First-principles data

Nb(110) on Pd2Si(11−21) (Fe2P structure) by r²SCAN+rVV10 -> metal–substrate distance 2.01 Å
Al(111) coating on Si-terminated Mo5Si3(110) (W5Si3 type) by r²SCAN+rVV10 -> metal–substrate distance 1.78 Å